We ran r²SCAN+rVV10 shifted to the HSE06 gap on triclinic C₁₆H₂₂Cl₂N₂O₆PdS₂ [P1̄, No. 2] and found that its refractive index at 589 nm (at 42° from a) is 1.61, its refractive index at 589 nm (at 20° from c) is 1.86 and its refractive index at 589 nm (at 48° from b) is 1.88.
We ran r²SCAN+U shifted to the HSE06 gap on TlMnO3 [C2/c] and found that its refractive index at 589 nm (at 55° from a) is 2.78, its refractive index at 589 nm (along b) is 3.33 and its refractive index at 589 nm (at 19° from c) is 3.42.
We ran r²SCAN shifted to the HSE06 gap on tetragonal CaGeP₂ [I4̄2d, No. 122] and found that its refractive index at 589 nm (across c) is 3.43 and its refractive index at 589 nm (along c) is 3.25.
When monoclinic Bi₂Se₃ [C2/m, No. 12] is calculated with r²SCAN shifted to the HSE06 gap + spin-orbit coupling, the refractive index at 589 nm (at 42° from a) is 3.03, the refractive index at 589 nm (along b) is 4.73 and the refractive index at 589 nm (at 46° from c) is 4.89.
When monoclinic MgAl₂Te₂Se₂ [C2, No. 5] is calculated with r²SCAN+rVV10 shifted to the HSE06 gap, the refractive index at 589 nm (nearly perpendicular to the bc plane) is 2.57, the refractive index at 589 nm (along b) is 2.57 and the refractive index at 589 nm (at 8° from c) is 2.58.
When orthorhombic Sr₂SnTe₄ [Ama2, No. 40] is calculated with r²SCAN+rVV10 shifted to the HSE06 gap, the refractive index at 589 nm (along a) is 3.29, the refractive index at 589 nm (along b) is 3.21 and the refractive index at 589 nm (along c) is 3.36.
We ran r²SCAN shifted to the HSE06 gap on rhombohedral Cs₂Sn(IO₃)₆ [R3̄, No. 148] and found that its refractive index at 589 nm (across c) is 1.96 and its refractive index at 589 nm (along c) is 2.06.
When triclinic C₉H₁₀O₄ [P1̄, No. 2] is calculated with r²SCAN+rVV10 shifted to the HSE06 gap, the refractive index at 589 nm (at 37° from c) is 1.51, the refractive index at 589 nm (at 33° from b) is 1.87 and the refractive index at 589 nm (at 33° from a) is 2.06.
We ran r²SCAN shifted to the HSE06 gap on tetragonal MgHgSi₂As₄ [I4̄, No. 82] and found that its refractive index at 589 nm (across c) is 4.07 and its refractive index at 589 nm (along c) is 4.00.
We ran r²SCAN shifted to the HSE06 gap + spin-orbit coupling on trigonal KBiCdBr₆ [P3̄1c, No. 163] and found that its refractive index at 589 nm (across c) is 2.16 and its refractive index at 589 nm (along c) is 2.11.
We ran r²SCAN shifted to the HSE06 gap on CaN [C2/m] and found that its refractive index at 589 nm (along b) is 2.08, its refractive index at 589 nm (at 5° from c) is 1.76 and its refractive index at 589 nm (nearly perpendicular to the bc plane) is 2.51.
When rhombohedral Ra₂La₂MgTi₃O₁₂ [R3̄m, No. 166] is calculated with r²SCAN shifted to the HSE06 gap, the refractive index at 589 nm (across c) is 2.28 and the refractive index at 589 nm (along c) is 2.31.
We ran r²SCAN+rVV10 shifted to the HSE06 gap on monoclinic RbAuZrS₃ [P2₁/m, No. 11] and found that its refractive index at 589 nm (along b) is 2.65, its refractive index at 589 nm (at 42° from a) is 2.81 and its refractive index at 589 nm (at 21° from c) is 2.90.
We ran r²SCAN shifted to the HSE06 gap on alpha-NaCuPO₄ and found that its refractive index at 589 nm (along a) is 1.71, its refractive index at 589 nm (along b) is 1.68 and its refractive index at 589 nm (along c) is 1.73.
When Ba4SiSb4 [P42/nmc] is calculated with r²SCAN+rVV10 shifted to the HSE06 gap, the refractive index at 589 nm (across c) is 3.42 and the refractive index at 589 nm (along c) is 3.60.
When tetragonal Cs₂SeBr₄ [I4/mmm, No. 139] is calculated with r²SCAN+rVV10 shifted to the HSE06 gap, the refractive index at 589 nm (across c) is 2.20 and the refractive index at 589 nm (along c) is 1.65.
When NdSmBr5 [P21/m] is calculated with r²SCAN+rVV10 shifted to the HSE06 gap, the refractive index at 589 nm (nearly perpendicular to the bc plane) is 1.92, the refractive index at 589 nm (along b) is 2.33 and the refractive index at 589 nm (at 6° from c) is 2.21.
We ran r²SCAN shifted to the HSE06 gap on rhombohedral NaSr₃OsO₆ [R3̄c, No. 167] and found that its refractive index at 589 nm (across c) is 2.14 and its refractive index at 589 nm (along c) is 2.16.
We ran r²SCAN+rVV10 shifted to the HSE06 gap on tetragonal Cs₂(N₃)Cl [P4/mbm, No. 127] and found that its refractive index at 589 nm (across c) is 1.82 and its refractive index at 589 nm (along c) is 1.62.
When rhombohedral CdGa₄Sb₄Se [R3m, No. 160] is calculated with r²SCAN+rVV10 shifted to the HSE06 gap, the refractive index at 589 nm (across c) is 4.49 and the refractive index at 589 nm (along c) is 4.28.
We ran r²SCAN+rVV10 shifted to the HSE06 gap on triclinic C₁₄H₁₃CoNO₇ [P1̄, No. 2] and found that its refractive index at 589 nm (at 35° from a) is 1.66, its refractive index at 589 nm (at 42° from c) is 1.79 and its refractive index at 589 nm (at 50° from b) is 1.88.
When monoclinic NaSeO₂ [P2/c, No. 13] is calculated with r²SCAN+rVV10 shifted to the HSE06 gap, the refractive index at 589 nm (along b) is 1.81, the refractive index at 589 nm (at 29° from a) is 2.02 and the refractive index at 589 nm (at 60° from c) is 2.96.
We ran r²SCAN+U shifted to the HSE06 gap on monoclinic CrWO₃ [P2₁/c, No. 14] and found that its refractive index at 589 nm (along c) is 2.70, its refractive index at 589 nm (along b) is 2.94 and its refractive index at 589 nm (perpendicular to the bc plane) is 2.95.
We ran r²SCAN shifted to the HSE06 gap on double perovskite Sr₂YbRuO₆ and found that its refractive index at 589 nm (at 53° from c) is 2.34, its refractive index at 589 nm (at 18° from a) is 2.36 and its refractive index at 589 nm (along b) is 2.37.
When rhombohedral ordered Hf₀.₇₅Zr₀.₂₅Se₂ [R3̄m, No. 166] is calculated with r²SCAN+rVV10 shifted to the HSE06 gap, the refractive index at 589 nm (across c) is 4.73 and the refractive index at 589 nm (along c) is 3.21.
When triclinic C₁₀H₁₈N₂O₂ [P1̄, No. 2] is calculated with r²SCAN+rVV10 shifted to the HSE06 gap, the refractive index at 589 nm (at 44° from b) is 1.54, the refractive index at 589 nm (at 29° from a) is 1.60 and the refractive index at 589 nm (at 49° from c) is 1.72.
When FeWO4Cl [P4/nmm] is calculated with r²SCAN+U+rVV10 shifted to the HSE06 gap, the refractive index at 589 nm (across c) is 2.05 and the refractive index at 589 nm (along c) is 2.14.
When rhombohedral TlAgFe₂Cl₈ [R3̄, No. 148] is calculated with r²SCAN+U+rVV10 shifted to the HSE06 gap, the refractive index at 589 nm (across c) is 2.12 and the refractive index at 589 nm (along c) is 2.07.
We ran r²SCAN+rVV10 shifted to the HSE06 gap on monoclinic Tl₃ScU₂Se₆ [C2/m, No. 12] and found that its refractive index at 589 nm (at 41° from a) is 1.90, its refractive index at 589 nm (at 41° from b) is 2.19 and its refractive index at 589 nm (nearly perpendicular to the ab plane) is 2.97.
When Bi2Te2O5(TeO3)2 [P21/c] is calculated with r²SCAN shifted to the HSE06 gap, the refractive index at 589 nm (at 15° from c) is 2.24, the refractive index at 589 nm (along b) is 2.32 and the refractive index at 589 nm (at 30° from a) is 2.33. In experiments on Bi2Te2O5(TeO3)2 (chekhovichite, P21), the refractive index is 2.65 (at 589 nm, greatest principal value).
When Ca2GaSbO6 [P21/c] is calculated with r²SCAN shifted to the HSE06 gap, the refractive index at 589 nm (at 24° from c) is 1.95, the refractive index at 589 nm (along b) is 1.95 and the refractive index at 589 nm (at 11° from a) is 1.96.
We ran r²SCAN shifted to the HSE06 gap on Sr2BiAlO6 [I4/m] and found that its refractive index at 589 nm (across c) is 2.15 and its refractive index at 589 nm (along c) is 2.13.